Simulation summary

| compound | symmetry | case | functional | remark | result |
|---|---|---|---|---|---|
| gas-phase reaction TeCl2 + NH3 → TeCl(NH2) + HCl | - | - | transition-state theory on r²SCAN-D4//PBE0-D3(BJ) | not checked against measurements; the saddle lies below the separated products; the barrier from the reactants' complex may be much higher | log10 of the rate per molecule in s⁻¹ under 100 Pa of the co-reactant (200 °C) 1.4; log10 of the rate per molecule in s⁻¹ under 100 Pa of the co-reactant (300 °C) 1.5; log10 of the rate per molecule in s⁻¹ under 100 Pa of the co-reactant (400 °C) 1.6 |
| otherwise hydrogen-terminated Si(001) 2x1 surface with rebonded SB-type steps | - | reaction Si2H6(g) → Si2H5* + H* (dissociative adsorption; Si2H5 goes to the Ge atom and H to the Si atom) at two neighbouring rebonded atoms at a step's foot (bare Si and bare Ge), 4.73 nm² supercell | r²SCAN+rVV10 | this method missed its lab check on barriers | activation barrier (from the adsorbed state) 0.08 eV; transition-state energy (relative to the separated reactants) -0.44 eV; reverse barrier 2.00 eV; overall barrier (largest rise from any state to a later one) 0.08 eV |
| α-cristobalite SiO2(101) with 4.9 single silanols per nm² | - | reaction O-Hf(C5H5)(NMe2)2* → O-HfH(C5H5)(NMe2)* + MeN=CH2 (β-hydride elimination; following O-H* + HfCp(NMe2)3 → O-Hf(C5H5)(NMe2)2* + HNMe2; the grafted Hf is bonded to one O of the surface), 1.63 nm² cell | r²SCAN+rVV10 | - | Bader charge of the reacting Hf atom at the transition state 2.33 e; Bader charge of the reacting N atom at the transition state -1.29 e; Bader charge of the reacting C atom at the transition state 0.68 e; Bader charge of the reacting H atom at the transition state -0.45 e |
| fluorinated monoclinic HfO2(-111), with 18.3 F per nm² | - | ligand transfer F* + SiHCl(CH3)2 → Cl* + SiHF(CH3)2, which hands Cl to a top Hf atom (originally bonded to 5 F and 3 O), 1.31 nm² cell | rev-vdW-DF2//r²SCAN+rVV10 | r2SCAN+rVV10 missed its lab check on barriers; a lower path may exist; the starting site has a lower form; the surface is metastable, as it has a lower form | activation barrier (from the adsorbed state) 1.60 eV; transition-state energy (relative to the separated reactants) 1.07 eV; reverse barrier (from the adsorbed products) 0.40 eV |
| lead zirconate titanate 50/50 | R3m, rhombohedral | Mo in an interstitial position (Mo_i) | r2SCAN | this charge state isn't settled | Bader charge of the Mo atom (defect charge 0) 0.86 e; Bader charge of the Mo atom (defect charge -1) 0.74 e |
| pseudomorphic Rh film on the bare cubic TaN(100) surface | - | - | r²SCAN+rVV10 | this method missed its lab check on wetting; depends on the slab's thickness, as the crystal is unstable; includes a change of the substrate itself; a soft, vacancy-free slab, unlike the real crystal; the slab's layers can slide, which moves energies by 0.2 eV | energy per atom to add monolayer 1 from the unstrained bulk metal (negative if it wets) 0.22 eV; change in surface energy from the first monolayer, against the bulk metal 0.36 J/m²; binding energy per atom of the first monolayer against free atoms (positive if bound) 5.57 eV |
| amorphous Ta2O5 surface with an OH density of 4.7 nm⁻² | - | reaction HfCp(OMe)3 → Hf(C5H5)(OMe)2* + OMe* (HfCp(OMe)3 = (cyclopentadienyl)trimethoxohafnium), surface cell area 1.27 nm² | rev-vdW-DF2//r²SCAN+rVV10 | not checked against measurements; one patch of a glass that a learned potential made; the slab has a lower form | reaction energy (from the separated reactants to the adsorbed products, with the surface annealed) -1.92 eV |
| Be,O-codoped wurtzite Al0.67Sc0.33N with 2.08% of the cation sites occupied by Be and 2.08% of the anion sites by O | - | fully relaxed Al31Sc16BeN47O supercell, one special quasi-random structure | PBEsol | not checked against measurements | lattice constant a 3.267 Å; lattice constant c 4.963 Å |
| TaRhP (tantalum rhodium phosphide) | Pnma, orthorhombic | r²SCAN meta-GGA geometry, axes labelled c, a, b from longest to shortest | r²SCAN + Boltzmann transport with a constant mean free path | this method missed its lab check | ordinary weak-field Hall coefficient at 295 K (negative if electron-like) (field along a) -0.281 ×10⁻¹⁰ m³/C; ordinary weak-field Hall coefficient at 295 K (negative if electron-like) (field along b) -5.19 ×10⁻¹⁰ m³/C; ordinary weak-field Hall coefficient at 295 K (negative if electron-like) (field along c) -3.84 ×10⁻¹⁰ m³/C; ordinary weak-field Hall coefficient at 295 K (negative if electron-like) (averaged over directions) -3.10 ×10⁻¹⁰ m³/C |
| (111)-oriented polar orthorhombic Hf0.5Zr0.5O2 (space group Pca2_1) between short-circuited (0001)-oriented ruthenium electrodes | - | 6 cation planes thick, ordered alloy, hcp Ru strained to fit the film, abrupt single-domain model, polarization counted from cubic fluorite, with 1/2 F added for each outermost cation at its top interface, at the top electrode | RPBE on r²SCAN+rVV10 geometries | the same calculation in r2SCAN+rVV10 missed its lab check; includes any change in the interface's bonding | change in the electron barrier on polarization switching (pointing away from the electrode minus toward it) -0.34 eV |
| reaction Al(Cp)* → Al* + (Cp)* on Al/Ir-terminated IrAl(110) | - | - | harmonic transition-state theory on optB88-vdW//rev-vdW-DF2 | the same calculation in rev-vdW-DF2 missed its lab check on barriers | log10 of the forward rate constant in s⁻¹ (200 °C) -0.4; log10 of the forward rate constant in s⁻¹ (300 °C) 1.7; log10 of the forward rate constant in s⁻¹ (400 °C) 3.3; log10 of the backward rate constant in s⁻¹ (300 °C, per site at unit coverages) 7.9; log10 of the reaction probability per collision from the gas (300 °C) 0.0 |
| O-site F dopant in amorphous InGaZnO (In/Ga/Zn = 4/2/3) | - | on a threefold-coordinated O site with In neighbors at 2.05, 2.10 and 2.11 Å in the pristine host | HSE06 (relaxed in HSE06) | a learned potential made the glass; not checked against measurements; one site in one model | reaction energy of filling the O vacancy (negative if favourable) (from ½F2, charge 0 when empty and +1 when filled, Fermi level at the conduction band minimum) -4.14 eV; reaction energy of filling the O vacancy (negative if favourable) (from ½F2, charge +2 when empty and +1 when filled, Fermi level at the conduction band minimum) -4.65 eV |
| exchange reaction Rh(CH2CHCH2)3(g) + Al(CH3)3(g) → Rh(CH2CHCH2)2(CH3)(g) + Al(CH2CHCH2)(CH3)2(g) | - | - | PW6B95-D3(BJ)//ωB97X-D3(BJ) | not checked against measurements | reaction enthalpy at 298 K 64.8 kJ/mol |
| atomic O adsorbed on amorphous Al2O3 with 7.2 OH per nm² | - | coverage 0.90 per nm² | RPA+rSE@PBEsol//r²SCAN+rVV10 | not checked against measurements; one small patch, and a learned potential made the glass; the surface is metastable, as it has a lower form; at best metastable, as a reacted form is lower in r2SCAN+rVV10; a bond of the surface opens | adsorption energy (negative if bound) -1.78 eV |
| amorphous InGaZnO4 (cooled at 3 K/ps) | - | O atom (bonded to 1 Ga and 2 Zn; 3.66 Å from the defect) at an O vacancy (charge +2; the missing O was bonded to 1 In, 1 Ga and 2 Zn; nearest metals Ga at 1.9 Å, In at 2.1 Å, Zn at 2.5 Å, Zn at 2.5 Å and In at 3.7 Å) | LAK on r²SCAN geometries | such values missed their lab check; a learned potential made the glass | quadrupole coupling C_Q of ¹⁷O 4.96 MHz |
| the gas-phase reaction BMe2(NHtBu) → BMe2(NH2) + Me2C=CH2 | - | - | r²SCAN-D4//PBE0-D3(BJ) | not checked against measurements | activation enthalpy at 298 K (one step) 305.2 kJ/mol |
| the aqueous cleavage of the In-O bond of In(OH)2(H2O)-OGa(OH)2(H2O) (a cluster model of an oxide of In, Ga, Zn or Sn, such as IGZO or ITO) by HF2⁻ | - | 3 further explicit waters, etchant at 1 mol/L, a path on which the metal first binds the new group | PBE0-D3(BJ)/SMD//B3LYP-D4 | this method missed its lab check; the change with temperature is unreliable; the metal has fewer neighbors than in many solids, so may react far more easily than its film; the metal may hold too few waters; ωB97M-V's barriers on metals are below measured ones; forms with a further bridge, which can be much lower, were left out | log10 of the Eyring rate per bond in s⁻¹ (80 °C, 1 mol/L of etchant) 7.3 |
| w-aluminium nitride | - | N monovacancy (V_N), charge 0, spin 1/2, about Cs symmetry, nucleus: Al with 3 N at 1.89 to 1.93 Å, 3.12 Å from the atom with the most spin, mean of 3 alike | HSE06 | the isotropic part lacks core polarization | principal ²⁷Al hyperfine value (smallest in size) 149 MHz; principal ²⁷Al hyperfine value (middle in size) 150 MHz; principal ²⁷Al hyperfine value (largest in size) 191 MHz |
| interstitial B atom at the TiN(111)/Al3Sc(111) coincidence interface with N termination on the TiN side | - | interfacial solute density of one atom per 0.87 nm², 1:4 surface cells in coincidence at 0°, TiN side strained by -3.4% and -3.4% | r2SCAN | not checked against measurements; an idealized interface, with no sites tried inside the TiN | segregation energy from an interstitial site in bulk Al3Sc (negative if bound) (most stable site) 0.12 eV |
| SiH(CH3)3(a) → Si(CH3)3(a) + H(a) on the Ru(0001) surface with a preadsorbed silicon density of 11.8 atoms/nm² | - | supercell area of 1.02 nm² | r²SCAN+rVV10//rev-vdW-DF2 | the same calculation in rev-vdW-DF2 missed its lab check on clean surfaces' barriers; the surface itself rearranges; counts from the reactant's rearranged layer; the clean surface's value is doubtful | energy of the transition state less that on the clean surface, both relative to the gas 0.13 eV |
| 2×1-reconstructed Si(100) slab with both atoms of every dimer singly H-terminated | - | C atom (in C4F5; bonded to 2 F and C; 3.4 Å above the adsorbate-free surface's top heavy atom) of reacted hexafluorobutadiene (split into C4F5 (on Si) and F (on Si)), surface coverage 0.85 nm⁻² | PBEsol ΔSCF on r²SCAN+rVV10 geometries | its lab check passed, but had no case like this; other products may be lower; less sure, as electrons probably drifted into a level that the hole pulls down | core-level C 1s binding energy (from the vacuum level of the adsorbate-free surface, calibrated to one measured line) 293.65 eV |
| InGaZnO4 (R3m) with [Si_In] = 7.7×10²⁰ cm⁻³ (6.25% of all In sites) | - | crystal with separate Ga and Zn layers, neutral dopants in a periodic supercell, undoped r2SCAN lattice parameters, without SOC | TASK on r²SCAN geometries | not checked against measurements | band velocity relative to the undoped band's (corrected for the array's band folding, at the Fermi surface) 0.99; spectral weight kept by the unfolded band (at the Fermi surface) 98 %; share of the band on Si (at the Fermi surface) 0.7 %; share of the band on the replaced atom before doping (at the Fermi surface) 1.7 % |
| rhombohedral BaTiO3 | R3m | interstitial F | HSE06 | the guest may have taken a host atom's site | distance from the F atom to its nearest neighbour, Ti (charge +2) 2.10 Å |
| amorphous In-Ga-Zn oxide (In:Ga:Zn = 1:3:6) | - | O atom (bonded to 4 Zn; 3.04 Å from the defect) at interstitial H (charge +1; as a hydroxyl; nearest metals Zn at 2.5 Å, In at 2.5 Å, Zn at 2.8 Å, In at 2.8 Å and Zn at 2.8 Å) | r2SCAN | such values missed their lab check; a learned potential made the glass | quadrupole coupling C_Q of ¹⁷O 1.88 MHz; field-gradient asymmetry η 0.70 |
| unsupported 4-cation-layer ZrO2 (110) slab cleaved from the centrosymmetric orthorhombic Pbcn phase | - | indices defined for lattice constants 5.0, 5.6, 5.2 Å, nothing adsorbed | r²SCAN+rVV10 | the same calculation in HSE06 missed its lab check; the Pbcn crystal isn't quite a minimum; it may have no barrier to the lower form; only metastable; the k-mesh can miss a band edge | ionisation energy (from the bulk band edge, mean of both faces) 6.60 eV |
| Mn solute atom in the Σ9 (221)/[1-10] symmetric tilt GB of face-centred cubic Ir | - | substitutional at an Ir site 2.4 Å from the GB plane, one solute per 0.89 nm² | r2SCAN | this method missed its lab check | segregation energy from a substitutional site in bulk Ir (negative if bound) 0.05 eV |
| gaseous TiClBr2 | - | name: dibromochlorotitanium | CCSD(T)//ωB97X-D3(BJ) | a large triples correction | vertical ionization energy 8.81 eV |
| aqueous species ZrF2(OH)3(H2O)⁻ | - | octahedral structure, 2S + 1 = 1 | B3LYP-D4/C-PCM with no outer waters | - | highest harmonic wavenumber 3847 cm-1 |
| S at the Ir/TaN coincidence phase boundary, (111) plane of Ir against the Ta-terminated (0001) plane of WC-type TaN | - | most compressed Ir site, solute density 1/1.02 nm⁻², coincidence cell 16:13, twist 13.9°, ε(TaN) = 2.7%, 2.7% | r2SCAN | not checked against measurements; an idealized interface, with no sites tried inside the TaN | segregation energy from a substitutional site in bulk Ir (negative if bound) -0.42 eV |
| wurtzite-structure GaN containing 8.33 at.% lithium and 16.7 at.% hafnium relative to total cations | - | fully relaxed Ga36Hf8Li4N48 supercell, one special quasi-random structure | PBEsol | the same calculation in HSE06 missed its lab check | calculated band gap (counting any defect levels) 1.1 eV |
| Mo(110)-(2×1)-O (θ = 1/2, 3-fold hollow sites) | - | Cl atom (in Cl4Mo; bonded to Mo, and to 3 Mo of the surface) of reacted MoCl5 (split into Cl4Mo (on Mo and O) and Cl (on Mo)), surface coverage 0.89 nm⁻² | r²SCAN ΔSCF on r²SCAN+rVV10 geometries | its lab check passed, but had no case like this; other products may be lower | core-level Cl 2p3/2 binding energy (from the Fermi level, calibrated to one measured line) 199.04 eV |
| excess oxygen atom in a-Ru72B28 | - | mean over cells, most stable site half filled in equilibrium with ideal triplet O2 gas | PBEsol on rescaled r²SCAN geometries | not checked against measurements; a learned potential made the glass | log10 of the gas pressure in bar (25 °C) -10.5; log10 of the gas pressure in bar (100 °C) -6.4; log10 of the gas pressure in bar (400 °C) 0.7 |